Task: estimate the r2SCAN+rVV10 result for a shorted metal-ferroelectric-metal structure of Pca2_1 HfO2(001) with Mo(110) as top and bottom electrodes (8 cation planes thick, bcc Mo strained to fit the film, abrupt single-domain model, polarization counted from cubic fluorite, with 1 O removed for each outermost cation at its top interface, polarized away from the top interface, at the interface that the polarization points toward) (remark: not checked against measurements).
Answer: interlayer spacing between the last cation layer of the film and the first electrode layer 2.56 Å, intralayer buckling of the electrode's 1st layer 0.40 Å, QTAIM charge per unit area on the closer half of the electrode -0.23 e/nm², average atoms-in-molecules (AIM) charge q(O) of the film's outermost oxygen -1.26 e and z(outermost O) − z(outermost cations) in the film (z pointing outward) 0.84 Å